| Crystal | Space group | System | Method | Remark | Result |
|---|---|---|---|---|---|
| an isolated pair of neutral Ar and Xe atoms | - | lowest electronic state found, positive if the Xe end is positive | scalar-relativistic r2SCAN | - | permanent dipole moment (PDM) at R = 1.2 Å 0.24 D; permanent dipole moment (PDM) at R = 1.3 Å -0.02 D; permanent dipole moment (PDM) at R = 1.4 Å 0.27 D; permanent dipole moment (PDM) at R = 1.5 Å -0.29 D; permanent dipole moment (PDM) at R = 1.6 Å -1.10 D; permanent dipole moment (PDM) at R = 1.8 Å -2.39 D |
| amorphous InGaZnO_x (In/Ga/Zn molar ratio 4/1/1) | - | O atom (neighbours In at 2.07 Å (which has 5 O), In at 2.08 Å (5 O), In at 2.14 Å (6 O); 2.42 Å from the defect) at an O vacancy (charge +1; the missing O was bonded to 3 In and 1 Zn; nearest metals In at 2.0 Å, In at 2.3 Å, Zn at 2.4 Å, In at 2.4 Å and Zn at 3.2 Å) | HSE06 on r2SCAN geometries | not checked against measurements; a learned potential made the glass; it may ionize in a larger cell; this form is never the stable one in HSE06 | ¹⁷O Fermi contact term -55.0 MHz; ¹⁷O hyperfine principal value (smallest in magnitude) -47.0 MHz; ¹⁷O hyperfine tensor eigenvalue of second-largest magnitude -47.7 MHz; ¹⁷O hyperfine principal value (largest in magnitude) -70.2 MHz |
| Cl-covered Si(001)-2×1, strained by +3.0% in its plane | - | reaction H2(g) + Cl* → H* + HCl(g) (exchange with a surface group; the two bonds swap partners) at a surface Si atom, 2.51 nm² cell | transition-state theory on ωB97M-V//r2SCAN+rVV10 with a CCSD(T) cluster correction | not checked against measurements | log10 of the reaction rate per free site in s⁻¹ from the gas at 1 Torr and 400 °C -11.0; log10 of the reaction rate per free site in s⁻¹ from the gas at 1 Torr and 600 °C -7.5; log10 of the reaction rate per free site in s⁻¹ from the gas at 1 Torr and 800 °C -5.3; log10 of the reaction rate per free site in s⁻¹ from the gas at 1 Torr and 1000 °C -3.8 |
| pristine Co(0001) | - | reaction [C2H3O2]* + Ru(tmm)(CO)3 → [C2H3O2]Ru(tmm)(CO)2* + CO (Ru(tmm)(CO)3 = tricarbonyl(trimethylenemethane)ruthenium) at a full inhibitor layer of acetic acid (bound by AcOH → C2H3O2* + ½ H2; 6.8 per nm²), less one molecule per cell,, cell footprint 1.47 nm² | rev-vdW-DF2//r2SCAN+rVV10 | not checked against measurements; from a constrained structure, not a true saddle; the true top may be higher | apparent activation energy relative to the separated reactants 1.38 eV; E_TS − E_IS, with the adsorbed state as initial state (IS) 1.98 eV |
| interstitial H in amorphous In-Ga-Zn oxide (In:Ga:Zn = 10:1:1) | - | - | DD-PBE0 | a learned potential made the glass; not checked against measurements; some of its traps are shallow in r2SCAN, and may ionise in a larger cell | σ of ε(+1/-1) over sites 0.26 eV; site-to-site variation (standard deviation) of the +1/-1 level, after any energetically favorable hop at each charge 0.24 eV |
| TiN | Fm-3m | free-standing 0.42 nm thick (100) film, 2 atomic layers, 300 K, current along [011] | RPBE on rescaled r2SCAN geometries | not checked against measurements | ballistic conductance per unit width 7.54 G₀/nm; ballistic conductance per unit area 1.37 ×10¹⁵ S/m²; ballistic conductance per unit area relative to bulk 1.11; conductivity ratio σ/σ_bulk assuming equal, constant relaxation times 0.945 |
| Ge_In-H complex near the amorphous Al₂O₃/bixbyite In₂O₃(001) interface | - | in bixbyite In₂O₃, 3.7 Å from interface 1 | HSE06 | one site in one model; shallow levels aren't counted | stable net charge for E_F anywhere between E_v and E_c of bixbyite In₂O₃ 2 e |
| two-atom system of uncharged Mg and Co in free space | - | lowest potential curve found, separated-atom asymptote set to zero | scalar-relativistic ωB97M-V | not checked against measurements | interatomic potential energy U(r) at r = 0.45 Å 876.7 eV; interatomic potential energy U(r) at r = 0.5 Å 643.0 eV; interatomic potential energy U(r) at r = 0.6 Å 370.3 eV; interatomic potential energy U(r) at r = 0.7 Å 227.8 eV; interatomic potential energy U(r) at r = 0.8 Å 141.5 eV; interatomic potential energy U(r) at r = 0.9 Å 86.72 eV |